isolated Au adatom at the A-type step (square microfacet) of Zn(0001) / r2SCAN+rVV10 (remark: this method missed its lab check on barriers; probably depends on the cell's size) / step-descent barrier by exchange, from the upper step edge 0.019 eV / additional step-edge barrier for exchange descent, taken as descent saddle energy minus terrace saddle energy -0.183 eV
single adatom of Ru at a step of type A (square microfacet) on Ru(0001), its edge row having Ni in every third site / GGA-PBEsol (remark: the same calculation in r2SCAN+rVV10 missed its lab check on barriers; a lower route may have been missed; functionals disagree on its spin; the added element's arrangement is assumed) / step-descent barrier by exchange, from the upper step edge 0.603 eV